{"compound": "La3BiO6", "space_group": "R-3", "method": "derived from HSE06, and from the study of self-trapping (r2SCAN, with the carrier's self-interaction removed), with any spin-orbit correction", "computed band gap, with any spin-orbit shift, less the depth of the self-trapped electron's level [eV]": 0.82}
{"compound": "MgGeTeO6", "space_group": "P-31c", "method": "derived from HSE06, and from the study of self-trapping (r2SCAN, with the carrier's self-interaction removed), with any spin-orbit correction", "computed band gap, with any spin-orbit shift, less the depth of the self-trapped electron's level [eV]": 3.22}